crystal; space group; method; remark; alloy formation enthalpy from the C2/m parent compounds NaLiCo2O4 and NaLiTi2O4 [meV per atom]
monoclinic CoLiNaO4Ti; Cm, #8; PET-OMat-S (machine-learned potential); doubtful: the cell and its end members may not have kept one structure; -187.0